Computed values

* the reaction NHNH* → NHN* + H* on Ru(0001): RPBE//rev-vdW-DF2 activation barrier from the adsorbed reactant 1.03 eV, energy of the transition state relative to the gas-phase reactant -0.61 eV
* reaction MoH(Cp)* → Mo(Cp)* + H* on Mo(321): RPBE//rev-vdW-DF2 activation barrier from the adsorbed reactant 0.16 eV
* reaction Ti(N(CH3)2)4* → Ti(CH3NCH2)(N(CH3)2)3* + H* on Si-terminated C54-TiSi2(111): optB88-vdW//rev-vdW-DF2 (remark: the same calculation in rev-vdW-DF2 missed its lab check; the barrier may be too low, as DFT didn't follow the whole path) activation barrier from the adsorbed reactant 1.25 eV, energy of the transition state relative to the gas-phase reactant -0.73 eV
* the reaction CH3CH* → CH3C* + H* on Rh(111): RPBE//rev-vdW-DF2 activation barrier from the adsorbed reactant 0.02 eV
* H₂* dissociation to 2 H* on CH₂CHCH₂/Ir(111) at a coverage of 1.9 CH₂CHCH₂/nm², 1.03 nm² cell: r2SCAN+rVV10//rev-vdW-DF2 (remark: the same calculation in rev-vdW-DF2 missed its lab check on clean surfaces' barriers; the saddle is mainly another motion than the bond's breaking) activation barrier from the adsorbed reactant 0.08 eV, reverse activation barrier from the separately adsorbed products 1.09 eV, energy of the transition state relative to the gas-phase reactant -0.01 eV
* dissociation of adsorbed CH₃NCNCH₂ into adsorbed CH₃NCN and CH₂ on the Si-terminated CoSi₂(111) surface: rev-vdW-DF2 (remark: this method missed its lab check) activation barrier from the adsorbed reactant 0.98 eV
* SiClN(CH₃)₂* dissociation to N(CH₃)₂* + SiCl* on Si-terminated MoSi₂(112) (tetragonal phase): rev-vdW-DF2 (remark: this method missed its lab check) activation barrier from the adsorbed reactant 0.16 eV
* surface reaction CH₃N(CH₂)CHC(CH₂)O(a) → CH₃NCHC(CH₂)O(a) + CH₂(a) over Ni-terminated Ni₂Si(100) (δ phase, axes b < a < c): r2SCAN+rVV10//rev-vdW-DF2 (remark: the same calculation in rev-vdW-DF2 missed its lab check) activation barrier from the adsorbed reactant 1.11 eV